Calculated properties

- amorphous W39Si23N38 (a-W39Si23N38), nonmagnetic calculation, bond cutoff 0.45 Å above the sum of the covalent radii: DFT-r2SCAN (remark: a learned potential made the glass) partial coordination number of Si around W 2.53, average W-W CN 7.44